compound & space group & method & remark & E − E(P42/mmc) [meV per atom] \\
\hline
cubic PdO (palladium(II) oxide) & Fm-3m, cubic & TPSS & doubtful: it includes the strain energy of another functional's geometry & 422.9 \\